Simulation summary

When Ni diffusion by exchange with a vacancy in Ta2AlC (P6_3/mmc, #194) (on the Al sublattice, in a pair with one Al vacancy) is calculated with r2SCAN, the magnetic moment of Ni (at the transition state) is 0 μB, the relaxation volume (at the transition state) is -0.3 Å³, the shortest Ni-Al distance (at the transition state) is 2.66 Å and the shortest Ni-Ta distance (at the transition state) is 2.75 Å.